Computed values

fcc Cu bicrystal with substitutional Cl at its Σ5 (210)[001] symmetric tilt boundary, one Cl atom per 0.14 nm² of boundary, pulled along its normal at 0 K with the lateral lattice held, 30-site bicrystal 3.6 Å across at its narrowest with boundaries 12 Å apart by PBEsol (remark: not checked against measurements; the boundary with Cl gave way in part first, so it may depend much on the loading steps) => relative change in theoretical tensile strength from the clean GB -29.8 %